First-principles data

La2PbI2 in P-3m1, sheet, 3 layers by HSE06+D3(BJ) → EA 4.07 eV
Cu2MnSiS4 in I-42m, (100) surface, 10.6 Å film by hybrid DFT (HSE06) → EA 5.58 eV
orthorhombic Sr2Sn in Pnma, (0 0 1) surface plane, 15.0 Å thick film by SOGGA → EA 2.38 eV
monoclinic Cs2BeO2 in C2/m, (0 1 0) surface plane, 8.8 Å thick film by hybrid DFT (HSE06) → EA 0.93 eV
Ga4AlP4Sb in Cm, (010) surface, 7.9 Å film by DFT (r2SCAN) → EA 4.09 eV
PbHfO3 in R-3, (10-11) surface, 13.9 Å film by BLYP → EA 2.44 eV
cubic Ca2Sn in Fm-3m, (111) surface, 8.6 Å film by DFT (r2SCAN) → EA 2.00 eV
monoclinic YWN3 in C2/m, (0 1 0) surface plane, 7.1 Å thick film by MS-PBEl → EA 3.41 eV
Hg3STe2 in Imm2, (100) surface, 6.7 Å film by DFT (r2SCAN) → EA 4.25 eV
La3Ta2N6 in I4/mmm, (101) surface, 7.9 Å film by DFT (r2SCAN) → EA 2.31 eV
monoclinic CsAsH2 in Cm, (0 1 0) surface plane, 14.8 Å thick film by DFT-PBEsol → EA 1.69 eV
MnSbS2Cl in Pnma, (010) surface, 5.7 Å film by r²SCAN+rVV10 (remark: not the ground state) → EA 4.61 eV